Calculated properties

Ca3Ag3P2As (P-62m), (10-10) surface, 12.1 Å film
functional: LDA
remark: doubtful: it includes the strain energy of another functional's geometry
γ<sub>surf</sub>: 1.23 J/m^2

ZnTe (zinc telluride), (110) face, 10.9 Å film
functional: PBEsol
remark: doubtful: it includes the strain energy of another functional's geometry
γ<sub>surf</sub>: 0.41 J/m^2
experimental value: surface energy 0.56 J/m² ((110) face, fracture energy, fracture experiments)

ordered In<sub>0.6</sub>Al<sub>0.4</sub>As<sub>0.4</sub>Sb<sub>0.6</sub> (100) (Imm2, orthorhombic), 4.4 Å film
functional: rev-vdW-DF2
remark: doubtful: it includes the strain energy of another functional's geometry
γ<sub>surf</sub>: 0.49 J/m^2

Li9Al4 (P-1), (110) surface, 8.7 Å film
functional: PBEsol
remark: doubtful: it includes the strain energy of another functional's geometry
γ<sub>surf</sub>: 0.98 J/m^2

NiFe (10-10) (R-3m, rhombohedral), 4.3 Å film
functional: MACE-MPA-0 (machine-learned potential)
γ<sub>surf</sub>: 2.14 J/m^2

HgPb<sub>2</sub>Sn (010) (Cm, monoclinic), 6.8 Å film
functional: PBEsol
γ<sub>surf</sub>: 0.33 J/m^2

SnGeSeTe (R3m), (11-20) surface, 4.2 Å film
functional: PET-OMAD-S (machine-learned potential)
γ<sub>surf</sub>: 0.25 J/m^2

Na<sub>6</sub>ZnGe<sub>2</sub> (010) (C2/m, monoclinic), 5.2 Å film
functional: r2SCAN
γ<sub>surf</sub>: 0.35 J/m^2

ScCuS<sub>2</sub> (11-20) (P3m1, trigonal), 5.6 Å film
functional: PW91
remark: doubtful: it includes the strain energy of another functional's geometry
γ<sub>surf</sub>: 0.74 J/m^2

ordered In<sub>0.5</sub>Al<sub>0.5</sub>P (11-20) (P3m1, trigonal), 6.0 Å film
functional: PBEsol
γ<sub>surf</sub>: 0.78 J/m^2

ordered In<sub>0.75</sub>Ga<sub>0.25</sub>Sb (010) (Cm, monoclinic), 11.6 Å film
functional: r2SCAN
remark: doubtful: it includes the strain energy of another functional's geometry
γ<sub>surf</sub>: 0.45 J/m^2

ordered Mg<sub>0.25</sub>Cd<sub>0.25</sub>Zn<sub>0.5</sub>S (010) (Cm, monoclinic), 7.8 Å film
functional: LDA
remark: doubtful: it includes the strain energy of another functional's geometry
γ<sub>surf</sub>: 0.62 J/m^2